surface reaction HCHO(ads) → HCO(ads) + H(ads) on ScSi(010) with mixed Sc/Si termination (c < a < b) by RPBE//rev-vdW-DF2 (remark: not checked against measurements; the program warned about an electronic state) → reaction energy (each species adsorbed separately) 0.31 eV
Zr5GeSb3 (No. 193), r2SCAN structure by r2SCAN → product ρλ of resistivity and mean free path (constant mean free path, along a) 31.5 ×10⁻¹⁶ Ω m², product ρλ of resistivity and mean free path (constant mean free path, along c) 18.0 ×10⁻¹⁶ Ω m², product ρλ of resistivity and mean free path (constant mean free path, from the conductivity's mean over directions) 25.2 ×10⁻¹⁶ Ω m²
O vacancy in amorphous In–Ga–Zn–O with a cation ratio In:Ga:Zn of 10:1:1, 177-atom sample no. 1, Fermi level at the conduction band minimum, against ½O2 by HSE06 (remark: a learned potential made the glass; not checked against measurements) → formation energy at the most stable site (charge +2) 1.49 eV, formation energy at the most stable site (charge 0) 2.49 eV
a-In–Ga–Zn–O with cation ratio In:Ga:Zn = 3:2:1, O atom (bonded to 3 In and 1 Ga; to 2 In and 1 Ga without the defect; 2.51 Å from the defect) at interstitial H (charge -1; as H on metal; nearest metals In at 1.9 Å, In at 2.0 Å, Ga at 2.8 Å, Ga at 3.0 Å and In at 3.5 Å) by LAK on r2SCAN geometries (remark: such values missed their lab check; a learned potential made the glass; the structure isn't a minimum in HSE06; usually not the lowest form at this charge) → quadrupole coupling C_Q of ¹⁷O -2.77 MHz
OH-terminated amorphous Al2O3 (7.2 OH nm⁻²), MoO2Cl2 adsorbed on a full inhibitor layer of pivalic acid (bound by tBuCOOH + OH* → C5H9O2* + H2O; 3.6 per nm²), less one molecule per cell,, 1.11 nm² cell by r2SCAN+rVV10 (remark: not checked against measurements; one patch of a glass that a learned potential made; the slab has a lower form) → molecular adsorption energy (negative if bound) -1.14 eV
aqueous cleavage of the Si-Si bond of SiH2(OH)-SiH2PH2 (a cluster model of phosphorus-doped silicon) by OH⁻, 3 further explicit waters, etchant at 1 mol/L, associative path by ωB97M-V/C-PCM//B3LYP-D4 (remark: this method missed its lab check) → Gibbs energy of the reactant complex relative to the separated reactants (25 °C) -14.4 kJ/mol, Gibbs energy of the first transition state relative to the separated reactants (Si-O forms and 2 H transfers, 25 °C) 31.4 kJ/mol, Gibbs energy of the first intermediate relative to the separated reactants (adduct, 25 °C) 9.4 kJ/mol, Gibbs energy of the second intermediate relative to the separated reactants (with the bond broken and a new group on the center, 25 °C) -25.7 kJ/mol, Gibbs energy of the third transition state relative to the separated reactants (H transfer, 25 °C) -15.8 kJ/mol, Gibbs energy of the product complex relative to the separated reactants (25 °C) -107.9 kJ/mol
low-density a-InGaZnO4 model with ρ = 5.53 g·cm⁻³, In atom (bonded to 5 O; 3.68 Å from the defect) at interstitial H (charge -1; as H on metal; nearest metals Zn at 1.8 Å, In at 1.9 Å, Zn at 2.5 Å, Ga at 2.8 Å and In at 3.1 Å) by r2SCAN (remark: such values missed their lab check, which had only other elements; a learned potential made the glass; usually not the lowest form at this charge; the sign means little, as η is near 1) → quadrupole coupling C_Q of ¹¹⁵In -121 MHz, field-gradient asymmetry η 0.99
TiN(001)–amorphous Al2O3–TiN(001) junction with O added at an areal density of 5.2 nm⁻², O atom (bonded to 2 Al at 1.83 to 1.91 Å and 1 Y at 2.26 Å; bonded to the added Y; 4.2 Å into the amorphous Al2O3 from the electrode's outer plane) at Y on Al's site (3.6 Å into the amorphous Al2O3 from the electrode's outer plane) in a stack by PBEsol ΔSCF on r2SCAN geometries (remark: atoms' shifts narrowly missed their lab check; one small model of the interface; the stack has a lower, rebuilt form; includes a wider rearrangement of the stack; atoms move off their sites; the oxide's binding energies are probably too high) → core-level O 1s binding energy (from the Fermi level, calibrated to one measured line) 530.08 eV
the 180° domain wall on (010) in polar orthorhombic (Pca21) Hf0.5Zr0.5O2, with the tetragonal pattern kept and the polar layers shifted by half a cell, cations ordered in planes that alternate along b by LDA on r2SCAN+rVV10 geometries (remark: not checked against measurements; the cell's two walls differ) → wall energy 348.7 mJ/m², barrier for the whole wall to move one step (with oxygen staying in its cation tetrahedron) 96.6 mJ/m²
amorphous In-Ga-O with In:Ga = 3:1, O atom (of a hydroxyl; neighbours Ga at 1.93 Å (which has 4 O), In at 2.23 Å (6 O); H at 0.980 Å; 0.98 Å from the defect) at interstitial H (charge +1; as a hydroxyl; nearest metals Ga at 2.5 Å, In at 2.7 Å, Ga at 2.9 Å, Ga at 3.2 Å and In at 3.2 Å) by LAK with a full core hole on r2SCAN geometries (remark: such values missed their lab check; a learned potential made the glass) → shift of the onset of the O K-edge absorption (relative to the same atom without the defect) 2.28 eV, shift of the centroid of the O K-edge absorption (relative to the same atom without the defect) 0.90 eV
B–Co pair (neutral atoms, isolated), lowest electronic state found, positive if the Co end is positive by scalar-relativistic r2SCAN → dipole moment (1.4 Å apart) 1.24 D
unpassivated Co(0001) surface, reaction MoCl5 → MoCl4* + Cl* (dissociative adsorption), 0.84 nm² cell by r2SCAN+rVV10 → zero-point correction to the reaction energy (from the separated reactants to the product) 0.00 eV
splitting of an adsorbed Si2H6 molecule into 2 SiH3 adspecies on Cu(111) by RPBE//rev-vdW-DF2 (remark: an adsorbate has partly split; it probably has a faster way to split) → activation barrier from the adsorbed reactant 0.06 eV
anatase cell of 8 TiO2 units in which lead replaces 1 of the titanium atoms and fluorine replaces 2 of the oxygen atoms, lowest arrangement found, stress-free, space group P-42m by r2SCAN+rVV10 (remark: not checked against measurements) → mean bond length of Ti 1.922 Å, effective coordination number of Ti 5.7, mean bond length of Pb 2.505 Å, effective coordination number of Pb 6
Cu2O(100) with bridging OH at an areal density of 5.6/nm², standing in for copper's native oxide, H2O adsorbed on a full inhibitor layer of acetic acid (bound by AcOH + OH* → C2H3O2* + H2O; 5.6 per nm²), 1.43 nm² cell by r2SCAN+rVV10 (remark: this method missed its lab check on layers' densities and losses; the reference surface relaxed to a lower form) → molecular adsorption energy (negative if bound) -0.49 eV
amorphous In-Zn-O with In:Zn = 1:5, O atom (bonded to 4 Zn at 1.94 to 2.05 Å), defect-free, quenched sample 2 by r2SCAN with semicore states (remark: such values missed their lab check; a learned potential made the glass; the sign means little, as η is near 1) → quadrupole coupling C_Q of ¹⁷O 2.05 MHz
tetragonal (P42/nmc) ZrO2 with Al on 6.25% of the cation sites and Ta on 6.25% of the cation sites, stress-free, one quasi-random Zr28Al2Ta2O64 cell by HSE06 (remark: not checked against measurements; the tetragonal cell is distorted, and is tetragonal only on average; the cell is held, and may deform if free) → mean optical permittivity 4.58
Sc/Nb co-substituted Pca2₁ ZrO2 (Sc on 3.12% of cation sites, Nb on 3.12% of cation sites), stress-free, one quasi-random Zr30ScNbO64 cell, lowest unconstrained path found for polarization reversal in 32 formula units by LDA (remark: not checked against measurements) → switching barrier 32.7 meV per formula unit
HF2⁻ attack on SiH2(SiH3)-H (a cluster representing silicon) with Si–H cleavage in water, 3 further explicit waters, etchant at 1 mol/L, associative path by r2SCAN-D4/SMD//B3LYP-D4 (remark: this method missed its lab check; the change with temperature is unreliable) → log10 of the Eyring rate per bond in s⁻¹ (80 °C, 1 mol/L of etchant) 2.3
reaction Al(dmap)(CH3)* → Al(CH3)* + dmap* on Al-terminated θ-CuAl2(001), dmap: 1-dimethylamino-2-propoxide by rev-vdW-DF2 (remark: this method missed its lab check; the surface itself rearranges) → activation barrier from the adsorbed reactant 0.88 eV
bare rutile SnO2(110), Cl atom (in Cl3Hf; bonded to Hf, and to Sn of the surface; one of 2 alike) of the adsorbed product of the step HfCl4 → HfCl3* + Cl*, coverage 0.78 per nm² by r2SCAN on r2SCAN+rVV10 geometries (remark: the product may have lower forms) → Bader charge of Cl (ground state) -0.61 e, Bader charge of Cl (with the core hole, counting its charge) 0.06 e, adsorbate's gain of Bader electrons with the core hole (which overstates the charge transfer) 0.27, range of the initial-state Cl 2p3/2 shifts over the like atoms (highest less lowest) 0.05 eV
MoO2(acac)2 adsorbed on Mo(110) precovered with 11.4 Si per nm², 1.75 nm² cell, acac: acetylacetonate by optB88-vdW//rev-vdW-DF2 (remark: the same calculation in rev-vdW-DF2 missed its lab check on clean surfaces) → adsorption energy (negative if bound) -3.35 eV
RuAl(110) (clean surface), O atom (bonded to H and O, and to Ru of the surface) of intact adsorbed H2O2, coverage 1.00 per nm² by PBEsol ΔSCF on r2SCAN+rVV10 geometries (remark: its lab check passed, but had no case like this; at best metastable, as a reacted form is lower) → core-level O 1s binding energy (from the Fermi level, calibrated to one measured line) 533.18 eV
a single Mo adatom on Ru(0001) with Sb in a quarter of its top layer by RPBE (remark: not checked against measurements; the added element's arrangement is assumed) → hopping diffusion barrier in the easiest direction 1.077 eV, barrier for exchange with a surface atom 0.904 eV
CHCCH* → CHC* + CH* on Rh(111) by rev-vdW-DF2 → C-C distance in the transition state (breaking bond) 1.89 Å, magnitude of the transition state's imaginary frequency (rigid slab) 235 cm-1, net Bader charge on the adsorbate in the transition state -0.68 e, zero-point correction to the forward barrier -0.08 eV
SiO2(101) (α-cristobalite, single SiOH: 4.9 nm⁻²), reacted XeF2 (split into FHOXe (with OH from the slab, with no bond to the surface) and F (on Si)), coverage 0.61 per nm² by r2SCAN on r2SCAN+rVV10 geometries (remark: other products may be lower) → shift of the vacuum level by the adsorbate (relative to the adsorbate-free surface) 0.34 eV
polar orthorhombic (Pca21) HfO2 with Ca on 3.12% of the cation sites and compensating vacancies on 1.56% of the O sites, (001) film at +2% biaxial strain, one quasi-random Hf31CaO63 cell, single domain, axis 1 the long one and 3 along the polarization as counted from fluorite by PBEsol (remark: not checked against measurements) → elastic constant C11 259 GPa, elastic constant C22 354 GPa, elastic constant C33 344 GPa, elastic constant C23 107 GPa, elastic constant C13 76 GPa, elastic constant C12 81 GPa
hydrogen-covered silicon (110) surface, reaction H* + H* → H2(g) (recombinative desorption) at two top atoms that surface each other across a trough (Si-H and Ge-H), 1.25 nm² cell by HSE06-D3(BJ)//r2SCAN+rVV10 (remark: r2SCAN+rVV10 missed its lab check on barriers) → activation barrier 2.10 eV, reverse barrier (from the adsorbed products) 0.09 eV
GaSb-I, Al incorporated on the Ga sublattice, neutral, 1e20 defects/cm³ by PBEsol (partly with r2SCAN force constants) + T-matrix and Boltzmann transport (remark: the same calculation in r2SCAN missed its lab check; the host's gap nearly or wholly closes in this functional) → lattice thermal conductivity at 200 K 42.4 W/(m K), lattice thermal conductivity at 400 K 19.0 W/(m K), lattice thermal conductivity at 600 K 11.4 W/(m K)
the gas-phase dissociative ionization e⁻ + MoHCl3 → MoHCl2⁺ + Cl + 2 e⁻ by ωB97M-V//ωB97X-D3(BJ) (remark: not checked against measurements) → thermochemical threshold energy at 0 K 12.66 eV
single Mn adatom on a free-standing pristine 1H-WSe2 monolayer by RPBE on r2SCAN+rVV10 geometries (remark: the same calculation in r2SCAN+rVV10 missed its lab check) → binding energy (at its deepest site, against the free atom, positive if bound) -0.09 eV, energy relative to the free atom (at the transition state for passing through) 0.80 eV
H/In2O3(111) (bixbyite, 6.8 atoms nm⁻² adsorbed on the clean surface), 1.78 nm² cell by rev-vdW-DF2//r2SCAN+rVV10 (remark: a rebuilt layer, which a real surface needn't reach; electrons probably enter the slab's conduction band, so it's sensitive to the cell and method) → shift of the vacuum level from the unmodified surface (against the potential deep in the slab) -0.98 eV